Computed values

| Formula | Space group | Case | Functional | Remark | Result |
|---|---|---|---|---|---|
| Ir2Cu3Al5 | C2/m | - | optPBE-vdW | - | density of electronic states g(E) within roughly 0.4 eV on either side of the Fermi level 0.315 states/eV per atom |
| Ta2NiAl3 | R-3m | Au atom occupying a Ni lattice site, 1 in 4 | AM05 | - | density of electronic states g(E) within roughly 0.4 eV on either side of the Fermi level 0.485 states/eV per atom |
| GdOs2Si2 | I4/mmm | Ru atom occupying an Os lattice site, 1 in 10 | HSEsol | - | density of electronic states g(E) within roughly 0.4 eV on either side of the Fermi level 0.370 states/eV per atom; spin polarization P close to the Fermi level -3.59 %; total spin moment m_s of the cell 36.23 Bohr magnetons; maximum local spin moment 7.141 Bohr magnetons |
| Heusler ScAg2In | - | Au atom occupying an Ag lattice site, 1 in 16 | HSE06 | - | density of electronic states g(E) within roughly 0.4 eV on either side of the Fermi level 0.313 states/eV per atom |
| VRuCoNi | Pmmm | - | r2SCAN | doubtful | density of electronic states g(E) within roughly 0.4 eV on either side of the Fermi level 0.664 states/eV per atom; spin polarization P close to the Fermi level -32.10 %; maximum local spin moment 1.622 Bohr magnetons |
| ZrNb2VN4 | Pmm2 | - | r2SCAN+SOC | - | density of electronic states g(E) within roughly 0.4 eV on either side of the Fermi level 0.391 states/eV per atom |
| La5CuBi3 | P63/mcm | Co substituting for Cu, 1 in 4 | r2SCAN+rVV10 | doubtful: the cells may be in different spin or electronic states, so their differences needn't come from the stated change | density of electronic states g(E) within roughly 0.4 eV on either side of the Fermi level 0.785 states/eV per atom; spin polarization P close to the Fermi level -1.33 %; total spin moment m_s of the cell 7.057 Bohr magnetons |
| TaW2CrN4 | P1 | neutral W vacancy defect (site 1 of 2), 32-atom cell | mBEEF | - | density of electronic states g(E) within roughly 0.4 eV on either side of the Fermi level 0.309 states/eV per atom; spin polarization P close to the Fermi level -7.48 %; total spin moment m_s of the cell 0.568 Bohr magnetons; maximum local spin moment 2.555 Bohr magnetons |